| compound | space group | case | functional | phonon frequency below which 50% of the heat is carried [cm-1] | phonon frequency below which 90% of the heat is carried [cm-1] |
|---|---|---|---|---|---|
| GdSI | Pmmn | at T = 300 K | r2SCAN+rVV10 | 54 | 226 |
| Y2CuGe4O12 | P-1 | at T = 300 K | r2SCAN | 56 | 214 |
| NiMnO2F2 | P2/c | at T = 600 K | r2SCAN+U | 100 | 259 |
| stibivanite-2O (VSb2O5) | - | at T = 300 K | r2SCAN+U | 51 | 307 |
| elpasolite Cs2NaScF6 | Fm-3m | at 300 K | r2SCAN | 33 | 136 |
| BaSrGaGeN | P21/m | at T = 300 K | r2SCAN+rVV10 | 44 | 97 |
| Ag6GeO4(SeO4) | I41/amd | at T = 300 K | r2SCAN | 37 | 191 |
| PrBr3 | P63/m | at T = 300 K | r2SCAN+rVV10 | 45 | 122 |
| CaMg2SbAs | P3m1 | at T = 300 K | r2SCAN+rVV10 | 54 | 121 |
| IrSn4 | P3121 | at 600 K | r2SCAN | 32 | 71 |
| 3R-AgGaO2 | - | at T = 600 K | r2SCAN | 98 | 261 |
| Li4Ca3Si2N6 | C2/m | at T = 600 K | r2SCAN | 120 | 535 |
| SrCu3O4 | Cmmm | at T = 300 K | r2SCAN | 72 | 247 |
| beta-ZrMo2O8 | - | at T = 600 K | r2SCAN | 89 | 678 |
| ScPSe2S2 | P-1 | at 600 K | r2SCAN+rVV10 | 36 | 104 |
| CoF2 | Pa-3 | at T = 300 K | r2SCAN+U | 78 | 209 |